{"compound": "α-cristobalite SiO2(101) with 4.9 single silanols per nm²", "system": "band of the Si-O stretch of OH bonded to Si (mixed with the bend of OH bonded to Si; antisymmetric Si-O stretch of OH bonded to Si; 5 modes per cell) at the reacting site before the step Si-O-H* + HfCl4 → Si-O-HfCl3* + HCl (earlier: SiCl4 binds at O-H and loses Cl as HCl, then H2O replaces the grafted group's Cl with OH, releasing HCl (three times)), 1.6 nm² cell", "method": "rev-vdW-DF2", "remark": "not checked against measurements", "infrared intensity (per cell, field normal to the surface) [km/mol]": 300}